Calculated properties

crystal  system  method  remark  result
the reaction CF3CO* → CF2CO* + F* on Rh(100)  -  rev-vdW-DF2  not checked against measurements  reaction energy at infinite separation of the adsorbed species -0.02 eV
bare RuAl(110)  C atom (in C8H12Pt; bonded to H, 2 C and Pt) of reacted Pt(MeCp)Me3 (split into C8H12Pt (on Al and Ru), CH3 (on Al and Ru) and H (on Ru)), coverage 1.00 per nm²  RPBE ΔSCF on r²SCAN+rVV10 geometries  not checked against measurements; other products may be lower  core-level C 1s binding-energy shift (relative to C bonded to H, 2 C and Pt in gaseous Pt(MeCp)Me3, a mean over 2 such atoms, after adding the adsorbate-free surface's work function) -1.58 eV
O-decorated V_As near the interface between Al₂O₃ and cation-terminated In₀.₅Ga₀.₅As(001)  2.0 Å below interface 1 on the In₀.₅Ga₀.₅As side, top Al₂O₃/cation-terminated In₀.₅Ga₀.₅As(001) interface  HISS  one site in one model; a metastable level in HSE06; includes a wider rearrangement of the stack; the same calculation in HSE06 missed its lab check  0/-1 CTL relative to the In₀.₅Ga₀.₅As VBM 0.84 eV
rhombohedral lanthanum aluminate  palladium replacing aluminum (Pd_Al)  DFT-r2SCAN  -  r_min(Pd–O), charge state q = -3 2.04 Å; Pd dopant offset from the lattice site at q = -3 0.98 Å